First-principles data

Compound & Case & Method & Remark & Valence band offset of silicon with amorphous SiO₂, as VBM of silicon minus VBM of the amorphous SiO₂ [eV] & E_CBM(a-SiO₂) − E_CBM(Si) [eV] \\
\hline
stack of nitrided SiO2 on Si(110) & IF2 & TASK & one small model of the interface; the same calculation in HSE06 missed its lab check & 3.44 & 4.05 \\